First-principles data

* a Si dangling bond (backed by three C) with added F near the interface of SiO2 on the polar faces of 4H-SiC, 0.8 Å into the 4H-SiC from interface 1, the Si face, (0001), of 4H-SiC against SiO2: HSE06 (remark: one site in one model; shallow levels aren't counted; a lower structure may be missing) stable charge across the gap of 4H-SiC 0.00 e